According to LDA, Bi substituting for Se (next to 2 Pb and 4 Sn) in PbSnSe2 (space group P-1) (1 in 12) (remark: doubtful: it includes the strain energy of another functional's geometry) has a substitution energy of 1.60 eV.